DFT results

CuAl3As2Se2 (No. 115), phosphorus-on-arsenic substitution (P_As), site fraction 1/8
functional: GW (G₀W₀@r2SCAN)
computed maximum bandgap in the neighbourhood of the Fermi energy: 1.539 eV
computed E_gap (HOMO-LUMO): 1.539 eV

Pt5Cu (C2/m), (110) surface, 5.3 Å film
functional: r²SCAN
γ_surf: 1.98 J/m²